Relaxed structures from a DFT study of the ligand transfer F* + AlCl(CH3)2 → Cl* + AlF(CH3)2, which hands Cl to a top Ni atom (originally bonded to 5 F) on NiF2(110)

They can include metastable forms and reference structures, such as a clean host or a free molecule. Learned potentials proposed many of the starting structures, and made any amorphous part.

A slab (72 F and 36 Ni atoms), relaxed in r2SCAN+rVV10 with the first 30 atoms held:
108
Lattice="11.2599 0 0 -3.6543 10.6504 0 0 0 25" pbc="T T F"
F 0.008 0.012 6.001
F 8.783 1.787 6
F 6.296 3.562 6.001
F 3.811 5.337 6.001
F 1.325 7.111 6
F -1.161 8.887 6.001
F 2.423 0.765 7.205
Ni 10.013 0.883 7.187
F 6.344 1 7.158
F -0.063 2.54 7.206
Ni 7.528 2.658 7.186
F 3.859 2.776 7.16
F 8.711 4.315 7.204
Ni 5.042 4.434 7.188
F 1.372 4.551 7.16
F 6.225 6.09 7.205
Ni 2.556 6.208 7.188
F -1.113 6.326 7.159
F 3.739 7.865 7.205
Ni 0.071 7.983 7.187
F 7.661 8.101 7.16
F 1.253 9.64 7.204
Ni -2.415 9.759 7.188
F 5.175 9.876 7.16
Ni 4.384 0.884 7.308
Ni 1.899 2.659 7.31
Ni -0.588 4.435 7.309
Ni 8.187 6.209 7.308
Ni 5.702 7.985 7.309
Ni 3.214 9.76 7.309
F 8.759 1.755 8.555
F 6.274 3.53 8.555
F 3.788 5.305 8.556
F 1.302 7.08 8.554
F -1.183 8.855 8.555
F 7.591 10.63 8.555
F 4.404 0.911 9.247
F 1.918 2.687 9.248
F -0.568 4.462 9.248
F 8.207 6.237 9.248
F 5.721 8.012 9.248
F 3.235 9.787 9.248
Ni 0.006 0.009 10.533
Ni 5.636 0.009 10.536
F 2.008 0.184 10.507
Ni 3.151 1.784 10.536
Ni 8.78 1.784 10.533
F -0.478 1.959 10.506
Ni 0.665 3.559 10.536
Ni 6.295 3.559 10.533
F 8.296 3.734 10.506
Ni -1.821 5.334 10.535
Ni 3.809 5.335 10.533
F 5.81 5.509 10.506
Ni 1.323 7.11 10.533
Ni 6.953 7.109 10.536
F 3.325 7.284 10.507
Ni -1.162 8.885 10.533
Ni 4.467 8.884 10.536
F 0.839 9.06 10.507
F 6.779 1.61 10.561
F 4.293 3.385 10.561
F 1.808 5.16 10.561
F -0.679 6.935 10.562
F 8.096 8.709 10.561
F 5.61 10.484 10.561
F 4.381 0.88 11.824
F 1.896 2.655 11.824
F -0.591 4.431 11.824
F 8.184 6.205 11.824
F 5.699 7.98 11.823
F 3.213 9.755 11.824
F 0.03 0.042 12.511
F 8.804 1.817 12.51
F 6.318 3.592 12.51
F 3.832 5.367 12.511
F 1.347 7.142 12.511
F -1.139 8.917 12.511
Ni 4.403 0.91 13.764
Ni 1.917 2.685 13.764
Ni -0.569 4.46 13.764
Ni 8.206 6.235 13.764
Ni 5.72 8.011 13.764
Ni 3.234 9.786 13.764
F 2.443 0.794 13.917
Ni 10.034 0.911 13.877
F 6.365 1.03 13.857
F -0.042 2.569 13.916
Ni 7.548 2.687 13.877
F 3.88 2.806 13.857
F 8.731 4.344 13.916
Ni 5.062 4.462 13.877
F 1.394 4.581 13.857
F 6.246 6.12 13.916
Ni 2.576 6.237 13.877
F -1.092 6.355 13.858
F 3.76 7.894 13.916
Ni 0.091 8.012 13.878
F 7.682 8.131 13.857
F 1.275 9.669 13.917
Ni -2.395 9.787 13.878
F 5.196 9.905 13.857
F 0.003 0.005 15.064
F 8.778 1.78 15.063
F 6.292 3.555 15.063
F 3.805 5.33 15.063
F 1.321 7.105 15.065
F -1.166 8.88 15.064

A slab (1 Al, 2 C, 1 Cl, 72 F, 6 H and 36 Ni atoms), relaxed in r2SCAN+rVV10 with the first 30 atoms held:
118
Lattice="11.2599 0 0 -3.6543 10.6504 0 0 0 25" pbc="T T F"
F 0.008 0.012 6.001
F 8.783 1.787 6
F 6.296 3.562 6.001
F 3.811 5.337 6.001
F 1.325 7.111 6
F -1.161 8.887 6.001
F 2.423 0.765 7.205
Ni 10.013 0.883 7.187
F 6.344 1 7.158
F -0.063 2.54 7.206
Ni 7.528 2.658 7.186
F 3.859 2.776 7.16
F 8.711 4.315 7.204
Ni 5.042 4.434 7.188
F 1.372 4.551 7.16
F 6.225 6.09 7.205
Ni 2.556 6.208 7.188
F -1.113 6.326 7.159
F 3.739 7.865 7.205
Ni 0.071 7.983 7.187
F 7.661 8.101 7.16
F 1.253 9.64 7.204
Ni -2.415 9.759 7.188
F 5.175 9.876 7.16
Ni 4.384 0.884 7.308
Ni 1.899 2.659 7.31
Ni -0.588 4.435 7.309
Ni 8.187 6.209 7.308
Ni 5.702 7.985 7.309
Ni 3.214 9.76 7.309
F 6.273 3.528 8.55
F 3.783 5.304 8.549
F -1.183 8.85 8.548
F 7.589 10.629 8.55
F 8.759 1.755 8.552
F 1.301 7.078 8.564
F 4.407 0.909 9.245
F 8.224 6.238 9.25
F 5.717 8.015 9.247
F 3.234 9.787 9.248
F 1.913 2.704 9.251
F -0.562 4.472 9.256
Ni 0.005 0.015 10.524
Ni 5.637 0.01 10.536
F 2.008 0.189 10.483
Ni 3.151 1.786 10.525
Ni 8.782 1.787 10.529
F -0.478 1.961 10.503
Ni 6.3 3.56 10.523
F 8.298 3.735 10.502
Ni 3.815 5.336 10.516
F 5.813 5.509 10.483
Ni 1.324 7.112 10.545
Ni 6.955 7.111 10.525
F 3.321 7.287 10.511
Ni -1.163 8.891 10.516
Ni 4.467 8.886 10.536
F 0.842 9.056 10.51
F 6.776 1.609 10.555
F 4.296 3.387 10.554
Ni 0.656 3.57 10.566
F 1.812 5.171 10.591
Ni -1.809 5.33 10.565
F -0.669 6.943 10.59
F 8.097 8.714 10.556
F 5.609 10.483 10.555
F 4.375 0.87 11.826
F 1.913 2.644 11.813
F 8.167 6.217 11.812
F 5.689 7.972 11.825
F 3.205 9.745 11.829
F -0.589 4.433 11.863
F 0.026 0.037 12.497
F 8.79 1.798 12.5
F 6.313 3.587 12.497
F 3.876 5.401 12.49
F -1.121 8.97 12.489
F 1.373 7.181 12.568
F 1.46 4.602 13.743
F -1.094 6.426 13.74
Ni 4.401 0.914 13.766
F 6.359 1.033 13.85
F -0.02 2.544 13.832
Ni 1.918 2.694 13.753
F 3.889 2.812 13.848
F 8.7 4.358 13.83
Ni 2.62 6.214 13.83
Ni 8.213 6.24 13.752
Ni 0.054 8.046 13.829
Ni 5.723 8.01 13.765
F 7.684 8.142 13.846
Ni 3.247 9.804 13.765
F 5.2 9.901 13.849
F 2.447 0.799 13.929
Ni 10.039 0.926 13.867
Ni 7.559 2.697 13.866
Ni -0.559 4.476 13.881
Ni 5.088 4.456 13.861
F 6.249 6.125 13.927
Ni -2.41 9.81 13.861
F 3.741 7.899 13.966
F 1.284 9.653 13.967
F 3.827 5.346 15.032
F -1.159 8.903 15.032
F 11.253 0 15.058
F 8.77 1.772 15.051
F 6.291 3.546 15.057
F 1.247 7.009 15.19
Cl -0.49 4.58 16.179
Al 0.784 6.362 16.857
H 2.83 4.815 17.192
H -1.334 7.81 17.191
C 2.378 5.662 17.709
C -0.392 7.642 17.713
H 3.159 6.422 17.808
H 0.082 8.621 17.831
H 2.126 5.338 18.723
H -0.629 7.285 18.721

A slab (1 Al, 2 C, 1 Cl, 72 F, 6 H and 36 Ni atoms), relaxed in r2SCAN+rVV10 with the first 30 atoms held:
118
Lattice="11.2599 0 0 -3.6543 10.6504 0 0 0 25" pbc="T T F"
F 0.008 0.012 6.001
F 8.783 1.787 6
F 6.296 3.562 6.001
F 3.811 5.337 6.001
F 1.325 7.111 6
F -1.161 8.887 6.001
F 2.423 0.765 7.205
Ni 10.013 0.883 7.187
F 6.344 1 7.158
F -0.063 2.54 7.206
Ni 7.528 2.658 7.186
F 3.859 2.776 7.16
F 8.711 4.315 7.204
Ni 5.042 4.434 7.188
F 1.372 4.551 7.16
F 6.225 6.09 7.205
Ni 2.556 6.208 7.188
F -1.113 6.326 7.159
F 3.739 7.865 7.205
Ni 0.071 7.983 7.187
F 7.661 8.101 7.16
F 1.253 9.64 7.204
Ni -2.415 9.759 7.188
F 5.175 9.876 7.16
Ni 4.384 0.884 7.308
Ni 1.899 2.659 7.31
Ni -0.588 4.435 7.309
Ni 8.187 6.209 7.308
Ni 5.702 7.985 7.309
Ni 3.214 9.76 7.309
F 8.757 1.752 8.549
F 6.269 3.527 8.549
F 1.301 7.073 8.549
F -1.185 8.852 8.55
F 3.785 5.302 8.566
F 7.589 10.63 8.552
F 4.402 0.931 9.249
F 8.206 6.243 9.246
F 5.723 8.014 9.249
F 3.241 9.788 9.247
F 1.928 2.701 9.256
F -0.547 4.467 9.25
Ni 0.01 0.014 10.529
Ni 5.638 0.014 10.525
F 2.01 0.187 10.498
Ni 8.787 1.788 10.523
F -0.475 1.962 10.497
Ni 6.303 3.564 10.516
F 8.301 3.737 10.478
Ni -1.817 5.338 10.525
Ni 3.812 5.339 10.546
F 5.809 5.516 10.505
Ni 1.325 7.118 10.516
Ni 6.955 7.113 10.536
F 3.33 7.284 10.506
Ni -1.161 8.892 10.523
Ni 4.47 8.887 10.535
F 0.842 9.064 10.477
F 6.784 1.613 10.559
Ni 3.144 1.796 10.565
F 4.3 3.399 10.595
Ni 0.679 3.556 10.566
F 1.818 5.171 10.596
F -0.675 6.941 10.56
F 8.096 8.709 10.561
F 5.609 10.486 10.559
F 4.398 0.866 11.813
F -0.608 4.441 11.814
F 8.176 6.197 11.825
F 5.69 7.97 11.829
F 3.207 9.745 11.825
F 1.896 2.657 11.864
F 0.022 0.033 12.5
F 8.807 1.821 12.497
F 6.37 3.636 12.489
F 1.372 7.204 12.491
F -1.135 8.92 12.497
F 3.866 5.416 12.568
F 3.951 2.833 13.734
F 1.397 4.655 13.737
F 2.47 0.773 13.838
Ni 4.408 0.925 13.752
F 6.379 1.042 13.838
F -0.07 2.588 13.841
Ni 5.111 4.444 13.829
Ni -0.556 4.469 13.753
Ni 8.214 6.24 13.765
Ni 2.545 6.276 13.83
F -1.085 6.371 13.84
Ni 5.736 8.033 13.764
F 7.69 8.132 13.843
Ni 3.236 9.794 13.765
F 5.195 9.914 13.842
Ni 10.049 0.926 13.865
Ni 1.933 2.705 13.881
Ni 7.578 2.686 13.86
F 8.74 4.355 13.932
Ni 0.081 8.04 13.86
F 1.283 9.68 13.932
Ni -2.386 9.806 13.865
F 6.232 6.129 13.971
F 3.774 7.884 13.971
F 6.314 3.57 15.031
F 1.328 7.131 15.032
F 7.603 10.648 15.05
F 8.777 1.771 15.056
F -1.173 8.877 15.056
F 3.74 5.238 15.191
Cl 2.013 2.807 16.18
Al 3.282 4.592 16.857
H 5.343 3.063 17.195
H 1.159 6.034 17.194
C 4.878 3.902 17.714
C 2.103 5.871 17.714
H 5.649 4.671 17.823
H 2.574 6.852 17.826
H 4.622 3.569 18.725
H 1.872 5.517 18.724

A slab (1 Al, 2 C, 1 Cl, 72 F, 6 H and 36 Ni atoms), relaxed in r2SCAN+rVV10 with the first 30 atoms held:
118
Lattice="11.2599 0 0 -3.6543 10.6504 0 0 0 25" pbc="T T F"
F 0.008 0.012 6.001
F 8.783 1.787 6
F 6.296 3.562 6.001
F 3.811 5.337 6.001
F 1.325 7.111 6
F -1.161 8.887 6.001
F 2.423 0.765 7.205
Ni 10.013 0.883 7.187
F 6.344 1 7.158
F -0.063 2.54 7.206
Ni 7.528 2.658 7.186
F 3.859 2.776 7.16
F 8.711 4.315 7.204
Ni 5.042 4.434 7.188
F 1.372 4.551 7.16
F 6.225 6.09 7.205
Ni 2.556 6.208 7.188
F -1.113 6.326 7.159
F 3.739 7.865 7.205
Ni 0.071 7.983 7.187
F 7.661 8.101 7.16
F 1.253 9.64 7.204
Ni -2.415 9.759 7.188
F 5.175 9.876 7.16
Ni 4.384 0.884 7.308
Ni 1.899 2.659 7.31
Ni -0.588 4.435 7.309
Ni 8.187 6.209 7.308
Ni 5.702 7.985 7.309
Ni 3.214 9.76 7.309
F 1.287 7.069 8.543
F -1.187 8.835 8.54
F 7.582 10.619 8.549
F 8.754 1.749 8.554
F 6.269 3.524 8.557
F 3.782 5.294 8.555
F 4.43 0.935 9.245
F 1.933 2.725 9.246
F 3.251 9.816 9.246
F -0.561 4.505 9.259
F 8.238 6.263 9.262
F 5.756 8.029 9.25
F 2.018 0.204 10.425
F 3.34 7.301 10.431
Ni 0.016 0.032 10.519
Ni 5.65 0.026 10.534
Ni 3.162 1.802 10.518
Ni 8.792 1.805 10.532
F -0.469 1.971 10.465
Ni 0.665 3.579 10.548
Ni 6.307 3.578 10.536
F 8.302 3.748 10.492
Ni 3.827 5.354 10.53
F 5.82 5.524 10.482
Ni 1.349 7.121 10.496
Ni -1.159 8.912 10.49
Ni 4.484 8.898 10.52
F 0.851 9.072 10.477
F 6.788 1.622 10.59
F 4.3 3.404 10.596
F 1.824 5.18 10.588
Ni -1.817 5.355 10.599
F -0.652 6.97 10.632
Ni 6.978 7.113 10.569
F 8.11 8.734 10.588
F 5.622 10.499 10.587
F 4.369 0.868 11.821
F 1.901 2.614 11.81
F -0.587 4.4 11.841
F 5.66 7.974 11.819
F 3.205 9.738 11.824
F 8.17 6.216 11.878
F 0.091 0.115 12.501
F 8.835 1.839 12.504
F 6.324 3.634 12.51
F 3.88 5.476 12.516
F 1.509 7.24 12.482
F -1.1 9.104 12.467
F -0.984 6.455 13.598
Ni 0.154 8.108 13.601
Ni 1.946 2.71 13.748
F 1.489 4.615 13.65
F 7.689 8.231 13.702
Ni 4.439 0.973 13.755
F 6.393 1.076 13.813
F 3.907 2.851 13.82
F 8.754 4.37 13.834
Ni -0.524 4.472 13.842
Ni 5.732 8.033 13.755
Ni -2.404 9.829 13.847
Ni 3.274 9.839 13.758
F 5.222 9.931 13.817
Ni 10.059 0.946 13.873
F 0.019 2.54 13.884
Ni 7.589 2.748 13.864
Ni 5.092 4.52 13.878
Ni 2.593 6.247 13.877
F 6.24 6.174 13.934
Ni 8.289 6.303 13.926
F 1.299 9.714 13.946
F 2.489 0.794 14.016
F 3.734 7.936 14.035
F 8.775 1.772 15.049
F -1.112 8.636 15.046
F 6.306 3.59 15.06
F 3.775 5.344 15.073
F 0.966 7.112 15.085
F -3.641 10.625 15.066
H 7.616 5.832 15.857
Al -0.829 6.992 16.037
Cl -0.334 4.715 16.104
C 8.369 6.602 16.089
H 7.841 7.54 16.285
H 8.663 6.2 17.07
H 0.661 8.199 17.729
C -0.325 7.728 17.759
H -1.037 8.49 18.09
H -0.287 6.962 18.538

A slab (1 Al, 2 C, 1 Cl, 72 F, 6 H and 36 Ni atoms), relaxed in r2SCAN+rVV10 with the first 30 atoms held:
118
Lattice="11.2599 0 0 -3.6543 10.6504 0 0 0 25" pbc="T T F"
F 0.008 0.012 6.001
F 8.783 1.787 6
F 6.296 3.562 6.001
F 3.811 5.337 6.001
F 1.325 7.111 6
F -1.161 8.887 6.001
F 2.423 0.765 7.205
Ni 10.013 0.883 7.187
F 6.344 1 7.158
F -0.063 2.54 7.206
Ni 7.528 2.658 7.186
F 3.859 2.776 7.16
F 8.711 4.315 7.204
Ni 5.042 4.434 7.188
F 1.372 4.551 7.16
F 6.225 6.09 7.205
Ni 2.556 6.208 7.188
F -1.113 6.326 7.159
F 3.739 7.865 7.205
Ni 0.071 7.983 7.187
F 7.661 8.101 7.16
F 1.253 9.64 7.204
Ni -2.415 9.759 7.188
F 5.175 9.876 7.16
Ni 4.384 0.884 7.308
Ni 1.899 2.659 7.31
Ni -0.588 4.435 7.309
Ni 8.187 6.209 7.308
Ni 5.702 7.985 7.309
Ni 3.214 9.76 7.309
F 6.266 3.514 8.546
F 7.578 10.618 8.547
F 8.751 1.744 8.56
F 3.778 5.293 8.552
F 1.296 7.071 8.568
F -1.191 8.841 8.552
F 4.442 0.945 9.246
F 1.942 2.728 9.246
F -0.54 4.5 9.248
F 8.239 6.272 9.244
F 5.74 8.06 9.247
F 3.263 9.827 9.252
F 2.024 0.205 10.436
F 5.825 5.532 10.435
Ni 0.027 0.036 10.511
Ni 3.167 1.805 10.523
Ni 8.798 1.809 10.537
F -0.469 1.984 10.456
Ni 0.679 3.582 10.535
Ni 6.313 3.588 10.51
F 8.317 3.751 10.456
Ni -1.804 5.355 10.535
Ni 3.824 5.362 10.525
Ni 6.968 7.131 10.522
F 3.335 7.307 10.47
Ni -1.141 8.908 10.525
F 0.857 9.077 10.471
Ni 5.658 0.024 10.554
F 6.802 1.636 10.617
F 4.312 3.409 10.598
F 1.821 5.183 10.614
F -0.66 6.955 10.614
Ni 1.341 7.135 10.562
F 8.113 8.736 10.598
Ni 4.474 8.91 10.554
F 5.628 10.516 10.616
F 4.36 0.877 11.809
F 1.88 2.631 11.815
F -0.606 4.406 11.826
F 8.166 6.183 11.815
F 5.702 7.959 11.807
F 3.199 9.738 11.843
F 0.121 0.175 12.479
F 6.413 3.722 12.477
F 3.895 5.46 12.495
F -1.071 9.009 12.496
F 8.884 1.929 12.554
F 1.399 7.217 12.562
Ni 4.446 0.97 13.745
F 6.399 1.151 13.677
F 1.458 4.62 13.728
F -1.075 6.43 13.727
Ni 5.763 8.071 13.743
F 5.302 9.977 13.67
Ni 10.105 0.952 13.828
Ni 1.957 2.73 13.751
Ni 7.563 2.768 13.826
F 3.924 2.869 13.761
Ni -0.507 4.547 13.759
Ni 5.108 4.525 13.838
Ni 8.236 6.287 13.75
F 7.728 8.193 13.76
Ni -2.351 9.851 13.84
Ni 3.285 9.855 13.827
Ni 2.649 6.279 13.908
F 3.832 7.925 13.925
Ni 0.107 8.094 13.909
F 1.282 9.747 13.929
F 2.485 0.856 13.977
F -0.024 2.641 14.014
F 8.794 4.384 14.012
F 6.291 6.18 13.974
F 0.029 0.053 15.024
F 6.332 3.603 15.022
F 3.85 5.299 15.057
F -1.21 8.912 15.058
F 8.69 1.662 15.174
Cl 1.28 7.049 15.56
F 3.514 10.151 15.735
Al 8.026 0.741 16.656
H 5.821 2.059 16.923
H 6.359 9.777 16.984
C 6.716 1.881 17.524
C 5.886 10.578 17.556
H 10.332 0.645 17.786
H 7.112 2.869 17.778
H 6.394 1.418 18.462
H 5.561 10.15 18.51

A slab (1 Al, 2 C, 1 Cl, 72 F, 6 H and 36 Ni atoms), relaxed in r2SCAN+rVV10 with the first 30 atoms held:
118
Lattice="11.2599 0 0 -3.6543 10.6504 0 0 0 25" pbc="T T F"
F 0.008 0.012 6.001
F 8.783 1.787 6
F 6.296 3.562 6.001
F 3.811 5.337 6.001
F 1.325 7.111 6
F -1.161 8.887 6.001
F 2.423 0.765 7.205
Ni 10.013 0.883 7.187
F 6.344 1 7.158
F -0.063 2.54 7.206
Ni 7.528 2.658 7.186
F 3.859 2.776 7.16
F 8.711 4.315 7.204
Ni 5.042 4.434 7.188
F 1.372 4.551 7.16
F 6.225 6.09 7.205
Ni 2.556 6.208 7.188
F -1.113 6.326 7.159
F 3.739 7.865 7.205
Ni 0.071 7.983 7.187
F 7.661 8.101 7.16
F 1.253 9.64 7.204
Ni -2.415 9.759 7.188
F 5.175 9.876 7.16
Ni 4.384 0.884 7.308
Ni 1.899 2.659 7.31
Ni -0.588 4.435 7.309
Ni 8.187 6.209 7.308
Ni 5.702 7.985 7.309
Ni 3.214 9.76 7.309
F 8.772 1.766 8.546
F 6.283 3.542 8.546
F 3.794 5.317 8.555
F 1.31 7.093 8.567
F -1.175 8.869 8.554
F 7.601 10.643 8.562
F 4.371 0.876 9.246
F 8.189 6.214 9.247
F 5.701 7.983 9.249
F 3.219 9.75 9.247
F 1.891 2.656 9.251
F -0.586 4.427 9.25
F 6.769 1.594 10.49
Ni 3.134 1.777 10.549
Ni 8.765 1.766 10.513
F 4.284 3.373 10.511
Ni 6.281 3.542 10.518
F 8.285 3.717 10.531
F 1.793 5.15 10.533
Ni 3.793 5.317 10.534
Ni 9.429 5.319 10.533
F 5.799 5.496 10.536
F -0.687 6.917 10.524
Ni 6.943 7.093 10.533
F 8.082 8.697 10.527
Ni -1.174 8.862 10.525
Ni 4.459 8.868 10.537
F 5.604 10.467 10.519
Ni 1.975 10.642 10.525
Ni 7.599 10.642 10.539
F 1.989 0.164 10.57
F -0.492 1.936 10.563
Ni 0.657 3.544 10.555
Ni 1.311 7.09 10.561
F 3.312 7.272 10.559
F 0.829 9.04 10.562
F 4.418 0.899 11.799
F 1.914 2.688 11.833
F -0.595 4.454 11.823
F 8.191 6.223 11.827
F 5.721 8.003 11.825
F 3.237 9.779 11.825
F 8.71 1.71 12.486
F 6.28 3.519 12.49
F 3.784 5.303 12.507
F -1.218 8.784 12.499
F 1.294 7.064 12.568
F 7.544 10.591 12.557
F 2.422 0.671 13.671
Ni 4.371 0.866 13.736
F -0.144 2.513 13.744
Ni 9.956 0.895 13.833
Ni 1.882 2.608 13.818
F 3.878 2.743 13.849
Ni -0.592 4.421 13.765
F 6.223 6.067 13.844
Ni 8.175 6.192 13.768
F 3.736 7.838 13.82
Ni 5.684 7.949 13.761
F 1.23 9.619 13.809
Ni -2.409 9.733 13.823
Ni 3.199 9.732 13.766
F 6.333 0.971 13.917
Ni 7.498 2.641 13.859
F 8.697 4.293 13.858
Ni 5.038 4.394 13.855
F 1.356 4.533 13.875
Ni 2.566 6.154 13.922
F -1.139 6.319 13.915
Ni 0.045 7.972 13.916
F 7.638 8.109 13.967
F 5.184 9.851 13.963
F 8.726 1.724 15.035
F 6.296 3.547 15.053
F 3.862 5.305 15.064
F -1.218 8.902 15.052
F 0.102 0.197 15.181
Cl 1.334 7.119 15.587
F 1.785 2.258 15.73
Al 0.726 1.18 16.644
H 10.203 3.054 16.641
H -1.087 10.097 17.147
C -0.721 2.278 17.336
H 9.645 1.713 17.61
C -1.868 10.608 17.712
H -0.373 2.788 18.241
H -2.483 9.829 18.173
H 2.269 0.498 18.533

A slab (1 Cl, 71 F and 36 Ni atoms), relaxed in r2SCAN+rVV10 with the first 30 atoms held:
108
Lattice="11.2599 0 0 -3.6543 10.6504 0 0 0 25" pbc="T T F"
F 0.008 0.012 6.001
F 8.783 1.787 6
F 6.296 3.562 6.001
F 3.811 5.337 6.001
F 1.325 7.111 6
F -1.161 8.887 6.001
F 2.423 0.765 7.205
Ni 10.013 0.883 7.187
F 6.344 1 7.158
F -0.063 2.54 7.206
Ni 7.528 2.658 7.186
F 3.859 2.776 7.16
F 8.711 4.315 7.204
Ni 5.042 4.434 7.188
F 1.372 4.551 7.16
F 6.225 6.09 7.205
Ni 2.556 6.208 7.188
F -1.113 6.326 7.159
F 3.739 7.865 7.205
Ni 0.071 7.983 7.187
F 7.661 8.101 7.16
F 1.253 9.64 7.204
Ni -2.415 9.759 7.188
F 5.175 9.876 7.16
Ni 4.384 0.884 7.308
Ni 1.899 2.659 7.31
Ni -0.588 4.435 7.309
Ni 8.187 6.209 7.308
Ni 5.702 7.985 7.309
Ni 3.214 9.76 7.309
F 8.752 1.744 8.551
F 6.266 3.521 8.551
F 3.78 5.298 8.556
F 1.298 7.074 8.57
F -1.188 8.845 8.556
F 7.584 10.62 8.551
F 4.427 0.938 9.246
F 1.942 2.722 9.246
F -0.542 4.498 9.247
F 8.233 6.27 9.245
F 5.739 8.042 9.246
F 3.254 9.814 9.247
Ni 0.02 0.032 10.524
Ni 5.65 0.026 10.535
F 2.021 0.202 10.461
Ni 3.164 1.801 10.53
Ni 8.796 1.806 10.526
F -0.465 1.979 10.455
Ni 0.677 3.578 10.535
Ni 6.311 3.58 10.524
F 8.311 3.753 10.456
Ni -1.808 5.352 10.534
Ni 3.823 5.356 10.532
F 5.822 5.528 10.461
Ni 6.965 7.128 10.53
F 3.333 7.304 10.484
Ni -1.146 8.905 10.532
Ni 4.479 8.903 10.535
F 0.856 9.074 10.484
F 6.793 1.627 10.589
F 4.307 3.404 10.595
F 1.82 5.181 10.611
F -0.662 6.953 10.612
Ni 1.338 7.13 10.563
F 8.11 8.73 10.594
F 5.623 10.504 10.59
F 4.377 0.875 11.816
F 1.887 2.637 11.814
F -0.601 4.416 11.821
F 8.17 6.19 11.814
F 5.695 7.974 11.816
F 3.209 9.75 11.823
F 0.075 0.129 12.496
F 8.859 1.894 12.5
F 6.385 3.664 12.496
F 3.889 5.446 12.506
F -1.083 8.996 12.507
F 1.396 7.211 12.569
Ni 4.435 0.958 13.753
F 6.401 1.071 13.792
Ni 1.949 2.722 13.75
F 3.916 2.85 13.776
Ni -0.527 4.518 13.759
F 1.445 4.616 13.751
Ni 8.23 6.277 13.75
F -1.075 6.416 13.752
Ni 5.755 8.056 13.753
F 7.713 8.179 13.777
Ni 3.261 9.822 13.761
F 5.224 9.952 13.793
Ni 10.06 0.964 13.869
Ni 7.589 2.728 13.869
Ni 5.113 4.494 13.854
Ni 2.637 6.256 13.914
Ni 0.09 8.075 13.915
Ni -2.381 9.845 13.854
F 2.477 0.842 13.962
F -0.009 2.627 13.972
F 8.775 4.394 13.971
F 6.28 6.166 13.962
F 3.805 7.932 13.954
F 1.296 9.723 13.954
F 0 0.018 15.049
F 6.305 3.555 15.048
F 8.783 1.788 15.06
F 3.855 5.3 15.062
F -1.21 8.918 15.063
Cl 1.296 7.071 15.573
